Calculated properties

AsBiNa2Se4 (P2/m)
functional: r²SCAN+rVV10 shifted to the HSE06 gap
index of refraction at 589 nm almost perpendicular to the ab-plane: 3.60
refractive index n at 8° from [100] (λ = 589 nm): 4.58
RI at 589 nm (along b): 4.95

zinc nitride fluoride (Zn2NF) (I-42d)
functional: r2SCAN meta-GGA
me* in the ab plane: 0.21 m₀
effective mass of electrons along the crystallographic c axis: 0.26 m₀

γ-FeO(OH) (Cmc21)
functional: r²SCAN+U+rVV10 shifted to the HSE06 gap
direct absorption edge (α = 1 μm⁻¹): 3.49 eV
theoretical absorption onset relative to the band gap: 0.23 eV
direct absorption edge (α = 10 μm⁻¹): 3.82 eV
α at 589 nm (direct transitions only): 0.00 per μm
theoretical maximum power conversion efficiency of a 0.5 μm thick solar cell from direct absorption: 1.4 %

thallium magnesium tin sulfide Tl2MgSn2S6 (C2/m)
functional: r²SCAN with spin–orbit coupling
valence-band spin splitting Δv: 0.00 meV
linear spin-splitting coefficient for holes: 0.00 eV Å
magnitude of the conduction-band spin splitting: 0.00 meV
conduction band spin splitting parameter αc: 0.00 eV Å